Computed values

[r2SCAN+D3(BJ)] InSbS3 in Cmc21, No. 36, -1.2% uniaxial strain along [010]: volume = 23.5 Å³ per atom
[r2SCAN+D3(BJ)] CdAl2O4 in Pnma, No. 62: volume = 9.3 Å³ per atom
[vdW-DF3-opt1] Si2CGe in P3m1, No. 156: volume = 15.2 Å³ per atom
[SevenNet-l3i5 (machine-learned potential)] Cu2Ag3 in Immm, No. 71: volume = 15.6 Å³ per atom